Calculated properties

Q: What does r2SCAN and r2SCAN+rVV10 give for K₂HgSnSe₄ in I4̄2m, No. 121 (remark: signs depend on the cell's orientation)?
A: The electronic EO coefficient r63^el is 2.58 pm/V and the electronic EO coefficient r41^el is 1.75 pm/V.

Task: estimate the r2SCAN and r2SCAN+rVV10 result for AgBi₂SbS₆ in R3, No. 146 (remark: signs depend on the cell's orientation).
Answer: electronic EO coefficient r33^el 1.38 pm/V, electronic EO coefficient r22^el 0.90 pm/V, electronic EO coefficient r13^el -0.48 pm/V, electronic EO coefficient r11^el -1.19 pm/V, electronic EO coefficient r51^el -0.53 pm/V and electronic EO coefficient r41^el 0.00 pm/V

Q: What does DFT (r2SCAN) give for LiNbO3-type ZnSnO₃ (remark: signs depend on the cell's orientation)?
A: The electronic EO coefficient r13^el is -0.33 pm/V, the electronic EO coefficient r33^el is 0.17 pm/V, the electronic EO coefficient r51^el is -0.34 pm/V and the electronic EO coefficient r22^el is -0.15 pm/V.

Task: estimate the r2SCAN and r2SCAN+rVV10 result for MoO₃ in Pc, No. 7 (remark: signs depend on the cell's orientation).
Answer: electronic EO coefficient r62^el 1.59 pm/V, electronic EO coefficient r53^el 1.37 pm/V, electronic EO coefficient r42^el 0.37 pm/V, electronic EO coefficient r11^el 1.09 pm/V, electronic EO coefficient r13^el -0.43 pm/V and electronic EO coefficient r33^el 1.23 pm/V

Q: What does r2SCAN and r2SCAN+rVV10 give for BaAu₂GeSeS₃ in P1, No. 1 (remark: signs depend on the cell's orientation)?
A: The electronic EO coefficient r31^el is -2.02 pm/V, the electronic EO coefficient r21^el is 1.54 pm/V, the electronic EO coefficient r53^el is -1.71 pm/V, the electronic EO coefficient r62^el is 1.29 pm/V, the electronic EO coefficient r12^el is 0.45 pm/V and the electronic EO coefficient r33^el is 0.42 pm/V.

Task: estimate the r2SCAN and r2SCAN+rVV10 result for BiScSe₃ in R3m, No. 160 (remark: signs depend on the cell's orientation).
Answer: electronic EO coefficient r33^el 8.19 pm/V, electronic EO coefficient r22^el -1.95 pm/V, electronic EO coefficient r51^el -1.10 pm/V and electronic EO coefficient r13^el -0.77 pm/V

Task: estimate the r2SCAN and r2SCAN+rVV10 result for CsTlBr₄ in P2₁2₁2₁, No. 19 (remark: signs depend on the cell's orientation).
Answer: electronic EO coefficient r52^el 1.88 pm/V, electronic EO coefficient r63^el 1.89 pm/V and electronic EO coefficient r41^el 1.88 pm/V

Task: estimate the DFT (r2SCAN) result for Zn₄P₆N₁₂S in I4̄3m, No. 217 (remark: signs depend on the cell's orientation).
Answer: electronic EO coefficient r41^el -0.68 pm/V

Task: estimate the DFT (r2SCAN) result for ZnS in P3m1, No. 156 (remark: signs depend on the cell's orientation).
Answer: electronic EO coefficient r33^el -1.54 pm/V, electronic EO coefficient r13^el 0.69 pm/V, electronic EO coefficient r51^el 0.68 pm/V and electronic EO coefficient r22^el 0.00 pm/V

Task: estimate the DFT (r2SCAN) result for ZrNbO₄F in P222₁, No. 17 (remark: signs depend on the cell's orientation).
Answer: electronic EO coefficient r63^el -0.29 pm/V, electronic EO coefficient r52^el -0.32 pm/V and electronic EO coefficient r41^el -0.25 pm/V

Task: estimate the DFT (r2SCAN) result for La₃CdAlS₇ in P6₃, No. 173 (remark: signs depend on the cell's orientation).
Answer: electronic EO coefficient r13^el 0.06 pm/V, electronic EO coefficient r51^el 0.06 pm/V, electronic EO coefficient r41^el 0.00 pm/V and electronic EO coefficient r33^el 0.08 pm/V

Q: What does DFT (r2SCAN) give for ZnBeSe₂ in Pna2₁, No. 33 (remark: signs depend on the cell's orientation)?
A: The electronic EO coefficient r33^el is 1.55 pm/V, the electronic EO coefficient r23^el is -0.64 pm/V, the electronic EO coefficient r42^el is -0.63 pm/V, the electronic EO coefficient r51^el is -0.53 pm/V and the electronic EO coefficient r13^el is -0.55 pm/V.

Task: estimate the r2SCAN and r2SCAN+rVV10 result for LiTcO₄·3H₂O in P6₃mc, No. 186 (remark: signs depend on the cell's orientation).
Answer: electronic EO coefficient r13^el -0.54 pm/V, electronic EO coefficient r33^el -0.18 pm/V and electronic EO coefficient r51^el -0.59 pm/V

Q: What does DFT (r2SCAN) give for Ag₃(SeO₄)F in P4̄3m, No. 215 (remark: signs depend on the cell's orientation)?
A: The electronic EO coefficient r41^el is 2.31 pm/V.

Task: estimate the DFT (r2SCAN) result for MgZn₂O₃ in Imm2, No. 44 (remark: signs depend on the cell's orientation).
Answer: electronic EO coefficient r42^el -1.54 pm/V, electronic EO coefficient r51^el 1.65 pm/V, electronic EO coefficient r23^el -1.53 pm/V, electronic EO coefficient r13^el 1.61 pm/V and electronic EO coefficient r33^el 0.11 pm/V

Task: estimate the DFT (r2SCAN) result for CoSi₃P₃ in P2₁, No. 4 (remark: signs depend on the cell's orientation).
Answer: electronic EO coefficient r22^el -0.83 pm/V, electronic EO coefficient r41^el -0.34 pm/V, electronic EO coefficient r63^el -0.35 pm/V, electronic EO coefficient r52^el -0.33 pm/V, electronic EO coefficient r12^el 0.04 pm/V and electronic EO coefficient r43^el 0.05 pm/V